{"compound": "Sc₂S₂Se", "space_group": "I4̄m2", "method": "DFT-LDA", "ΔEf [eV per atom]": -1.7}
{"compound": "Ca₂ZrSnO₆", "space_group": "P4/mmm", "method": "GGA-PBE", "ΔEf [eV per atom]": -2.5}